crystal & space group & case & method & remark & result \\
\hline
W3AlC2 & P63/mmc & +2.25% biaxial strain in the (0001) plane, other dimensions held & MACE-MPA-0 (machine-learned potential) & - & energy relative to the unstrained cell 20.06 meV/atom; mean in-plane stress, positive in tension 10.89 GPa \\
CsMn₂P₂ & I4/mmm, no. 139 & - & r2SCAN & doubtful: the run may have ended in a false, metastable or unconverged electronic or spin state; without LO-TO splitting & highest zone-center phonon frequency 378 cm⁻¹ \\